Simulation summary

According to ωB97M-V/SMD//B3LYP-D4, TS1 (aqueous Si–O cleavage by OH⁻, Si(OSiH3)(OH)2-OSiH3 cluster model of SiO2) (3 further explicit waters, etchant at 1 mol/L, associative path; at this point: Si-O forms and H transfer) has a Si-O Wiberg bond order (bond to the leaving group) of 0.64, an intrinsic atomic orbital charge on the central Si of 1.89 e, an intrinsic atomic orbital charge on the leaving O of -1.03 e and a Si-O Wiberg bond order (forming bond) of 0.19.
According to ωB97M-V/SMD//B3LYP-D4, the second transition state in the aqueous cleavage of the Si-O bond of Si(C3H7)(OH)2-OSiH3 (a cluster model of a low-k film or a silane's monolayer) by HF with H3O⁺ (3 further explicit waters, etchant at 1 mol/L, its parts already together, associative path; at this point: 2 H transfers) has a Si-O Wiberg bond order (bond to the leaving group) of 0.42, an intrinsic atomic orbital charge on the central Si of 1.83 e and an intrinsic atomic orbital charge on the leaving O of -0.92 e.
According to ωB97M-V/SMD//B3LYP-D4, the intermediate in the aqueous cleavage of the Si-O bond of Si(NHSiH3)(OSiH3)(OH)-OSiH3 (a cluster model of silicon oxynitride) by HF with H3O⁺ (3 further explicit waters, etchant at 1 mol/L, its parts already together, associative path; at this point: adduct) has a Si-O Wiberg bond order (bond to the leaving group) of 0.70, an intrinsic atomic orbital charge on the central Si of 1.89 e, an intrinsic atomic orbital charge on the leaving O of -1.02 e and a Si-F Wiberg bond order (new bond) of 0.51.
At the ωB97M-V/SMD//B3LYP-D4 level, the intermediate in the aqueous cleavage of the Si-O bond of Si(OH)3-OSiH3 (a cluster model of SiO2) by OH⁻ with N(CH3)4⁺ (3 further explicit waters, etchant at 1 mol/L, its parts already together, associative path; at this point: adduct) shows a Si-O Wiberg bond order (bond to the leaving group) of 0.54, an intrinsic atomic orbital charge on the central Si of 1.85 e and an intrinsic atomic orbital charge on the leaving O of -1.04 e.
At the ωB97M-V/SMD//B3LYP-D4 level, the second intermediate in the aqueous cleavage of the Si-O bond of Si(OSiH3)2F-OSiH3 (a cluster model of SiO2) by HF with H3PO4 (3 further explicit waters, etchant at 1 mol/L, its parts already together, associative path; at this point: adduct) shows a Si-O Wiberg bond order (bond to the leaving group) of 0.40, an intrinsic atomic orbital charge on the central Si of 1.97 e and an intrinsic atomic orbital charge on the leaving O of -0.85 e.
At the ωB97M-V/SMD//B3LYP-D4 level, the intermediate in the aqueous cleavage of the Si-O bond of Si(OH)3-OSi(OH)3 (a cluster model of SiO2) by acid hydrolysis with H3O⁺ (1 further explicit water, etchant at 1 mol/L, associative path; at this point: adduct) shows a Si-O Wiberg bond order (bond to the leaving group) of 0.45, an intrinsic atomic orbital charge on the central Si of 1.91 e and an intrinsic atomic orbital charge on the leaving O of -0.87 e.
At the ωB97M-V/SMD//B3LYP-D4 level, the third transition state in the aqueous cleavage of the Si-O bond of Si(OH)F2-OSiH3 (a cluster model of SiO2) by H2O2 (keeping its O-O bond) (3 further explicit waters, etchant at 1 mol/L, associative path; at this point: Si-O breaks) shows a Si-O Wiberg bond order (bond to the leaving group) of 0.22, an intrinsic atomic orbital charge on the central Si of 2.00 e and an intrinsic atomic orbital charge on the leaving O of -0.86 e.
At the ωB97M-V/SMD//B3LYP-D4 level, the third transition state in the aqueous cleavage of the Si-O bond of SiF3-OSi(OH)3 (a cluster model of SiO2) by F⁻ (3 further explicit waters, etchant at 1 mol/L, associative path; at this point: 3 H transfers) shows a Si-O Wiberg bond order (bond to the leaving group) of 0.47, an intrinsic atomic orbital charge on the central Si of 1.96 e and an intrinsic atomic orbital charge on the leaving O of -1.00 e.